{"compound": "rhombohedral CaTl2S2", "space_group": "R-3m, no. 166", "system": "scheme: MBD-FI, parts: layers", "method": "HSE06+TS", "HSE06+TS exfoliation energy [meV/Å^2]": 31.5}